Crystal  System  Method  Remark  Result
otherwise H-covered Si(111)  band of the bend of SiH bonded to three Si (6 modes per cell) at the reacting site after the step SiH2Cl2(g) → SiHCl2* + H* (at two neighbouring top atoms (bare Si and bare Si)), 1.2 nm² cell  r²SCAN+rVV10  the product may have lower forms  lower end of the band's harmonic frequency range 615 1/cm; position of the band's highest-lying mode in the harmonic approximation 647 1/cm
(101) surface of α-cristobalite SiO2 with 4.9 NH2 groups per nm²  band of the rock of NH2 bonded to Si (mixed with the Si-N stretch of NH2 bonded to Si; motion of the slab's own bonds; 8 modes per cell) at the reacting site before the step N-H* + HfCl4 → N-HfCl3* + HCl, lateral cell size 1.6 nm²  r²SCAN+rVV10  such values missed their lab check in r2SCAN+rVV10; one of several forms of this termination  lower end of the band's harmonic frequency range 874 1/cm; position of the band's highest-lying mode in the harmonic approximation 920 1/cm; band position in the harmonic approximation with the electric vector perpendicular to the surface 900 1/cm; ω_harm (E ∥ surface) 910 1/cm
a-Al2O3 (7.2 OH/nm²)  band of the umbrella of CH3 bonded to Si (3 modes per cell) at the reacting site after the step O-H* + SiMe3(NMe2) → O-SiMe3* + HNMe2, lateral cell size 1.1 nm²  r²SCAN+rVV10  such values missed their lab check in r2SCAN+rVV10; one small patch, and a learned potential made the glass; the product may have lower forms  lower end of the band's harmonic frequency range 1245 1/cm; position of the band's highest-lying mode in the harmonic approximation 1263 1/cm; band position in the harmonic approximation with the electric vector perpendicular to the surface 1261 1/cm; ω_harm (E ∥ surface) 1247 1/cm
β-Si3N4(0001) with surface densities of 6.0 nm⁻² for NH2 and 6.0 nm⁻² for NH  band of the antisymmetric C-H stretch of CH3 bonded to N (the 3rd highest in wavenumber of 3 such; 4 modes per cell) at the reacting site after the step N-H* + HfCp(NMe2)3 → N-Hf(C5H5)(NMe2)2* + HNMe2, lateral cell size 1.5 nm²  r²SCAN+rVV10  such values missed their lab check in r2SCAN+rVV10; the product may have lower forms  lower end of the band's harmonic frequency range 2952 1/cm; position of the band's highest-lying mode in the harmonic approximation 2972 1/cm; band position in the harmonic approximation with the electric vector perpendicular to the surface 2955 1/cm; ω_harm (E ∥ surface) 2961 1/cm
(0001)-oriented SiC (4H polytype) with one hydrogen atom bonded to each uppermost silicon atom  band of the bend of SiH bonded to three C (8 modes per cell) at the reacting site after the step Si-H* + HfCl4 → Si-HfCl3* + HCl, lateral cell size 1.0 nm²  r²SCAN+rVV10  the product may have lower forms; less sure, as it couples to atoms that were held  lower end of the band's harmonic frequency range 764 1/cm; position of the band's highest-lying mode in the harmonic approximation 822 1/cm; band position in the harmonic approximation with the electric vector perpendicular to the surface 802 1/cm; ω_harm (E ∥ surface) 787 1/cm
AlN(10-10), with one NH2 on each top Al and one H on each top N  band of the scissor of NH2 bonded to Al (4 modes per cell) at the reacting site after the step N-H* + HfCl4 → N-HfCl3* + HCl, 0.9 nm² cell  r²SCAN+rVV10  noisy force constants; the product may have lower forms  lower end of the band's harmonic frequency range 1560 1/cm; position of the band's highest-lying mode in the harmonic approximation 1594 1/cm
Ge(110) slab with H atoms on the remaining surface sites  band of the bend of GeH bonded to three Ge (4 modes per cell) at the reacting site after the step SiH3CH3(g) → SiH2CH3* + H* (at two bonded surface atoms (bare Ge and bare Ge)), lateral cell size 1.4 nm²  r²SCAN+rVV10  the product may have lower forms  lower end of the band's harmonic frequency range 569 1/cm; position of the band's highest-lying mode in the harmonic approximation 585 1/cm